First-principles data

## Mn₂NbSn intermetallic (Fm-3m), (110) surface plane
r2SCAN results
vacuum work function: 4.39 eV

## CaSnN₂ (calcium tin nitride) (I-42d)
r2SCAN+rVV10 results
relative total energy ΔE in the α-NaFeO₂ structure: -75 meV per atom

## Ga₂SbAs (I-42d)
the Wannier-Mott model (on r2SCAN's masses and permittivity) results
exciton binding energy Eb (Wannier–Mott model): 0.002 eV
effective Bohr radius of the Mott-Wannier exciton: 240.7 angstrom

## Fe₂GaGe (iron gallium germanide) (I4/mmm)
r2SCAN results
largest site-resolved magnetic moment: 2.49 μ_B
μ0M: 0.00 T
absolute spin polarisation at the Fermi level: 0.00 %
energy gain of the FM state over the most stable alternative spin configuration: -154 meV per magnetic atom

## arsenic monofluoride (AsF) (Cmce)
r2SCAN+rVV10 results
formation enthalpy: -1.30 eV per atom

## AgZn₂(PO₄)₂ (I4cm)
r2SCAN results
compression modulus: 79 GPa

## Ti4C (C2/m)
r2SCAN results
ρ: 4.48 g cm⁻³
formation energy with respect to competing phases: 81 meV per atom
atomisation energy per atom: 5.64 eV per atom
total DOS at the Fermi energy: 0.89 per eV per atom

## TlGeSe3 (Pbca)
r2SCAN results
ρ: 5.52 g cm⁻³
formation energy with respect to competing phases: 32 meV per atom
atomisation energy per atom: 3.06 eV per atom

## Mn₂MoO₆ (manganese molybdenum oxide) (P-1)
HSE06 results
calculated lowest direct bandgap: 2.90 eV
ρ: 4.04 g cm⁻³

## Li₆Mn₂ON₂S (R3m)
the RPA on the spins' coupling (on r2SCAN+U's orbitals) results
RPA energy difference ΔE = E(AFM) − E(FM): -665 meV per magnetic atom

## Ca₂Co₃RuGa₃Ge (Pmm2), double counting: fixed, bands: r2scan, kelvin: 600
r2SCAN+DMFT at 600 K with a fixed double counting, paramagnetic results
DMFT gap in the paramagnetic phase: 0.0 eV
mass renormalisation factor within DMFT: 1.28
linear specific-heat coefficient γ (DMFT, per f.u.): 15.4 mJ/(mol K²)
maximum persistent local moment μ_loc (one Cartesian component, paramagnetic DMFT): 0.23 μ_B
maximum root-mean-square z component of the instantaneous local moment in DMFT: 1.45 μ_B

## InMo₃S₃ (indium molybdenum sulfide) (P6₃/m), (25-70) surface plane
r2SCAN+rVV10 results
γ_surf: 0.34 J/m2

## Sc₅C₃As (C2/m)
r2SCAN results
formation enthalpy: -0.82 eV per atom

## B₆Sb (R-3m)
the RPA on formation and cohesion (on r2SCAN's orbitals) results
ΔEf^RPA: -0.02 eV per atom
cohesive energy in the random-phase approximation: 5.21 eV per atom

## PtTiF4 (P4/nmm)
r2SCAN+U results
remark: the magnetic order is undecided
largest site-resolved magnetic moment: 0.65 μ_B
μ0M: 0.09 T
absolute spin polarisation at the Fermi level: 17 %
energy gain of the FM state over the most stable alternative spin configuration: 0.0 meV per magnetic atom

## FeHf₂ZrN₅ (iron hafnium zirconium nitride) (Cmcm)
r2SCAN results
formation enthalpy: -1.40 eV per atom

## Ti₄Mn₅NiSi₂ (titanium manganese nickel silicide) (Amm2)
r2SCAN results
formation enthalpy: -0.44 eV per atom

## Ta₄Mo₈Ga₃AlB₁₆ (Pmmm)
r2SCAN results
rigidity modulus: 132 GPa
elastic modulus (E): 341 GPa

## Ag₂Cu(SO₄)F₂ (Cm)
r2SCAN results
volume: 13.3 Å3/atom

## Si₄C₄HCl (P3m1)
r2SCAN results
compression modulus: 85 GPa

## defect chalcopyrite cadmium thioaluminate (I-4)
r2SCANh results
calculated energy band gap: 4.02 eV
expt.: band gap 4.2 eV (tetragonal, approximate)

## Mg2(CH2O2N)(BO3) (Ama2)
r2SCAN+rVV10 results
static dielectric constant κ: 3.9

## AlWO₅ (aluminum tungsten oxide) (Pc)
r2SCAN+rVV10 results
magnetic moment: 0.00 μB/atom

## Sr₃SnOS₄ (Pca2₁)
r2SCAN results
formation enthalpy: -2.03 eV per atom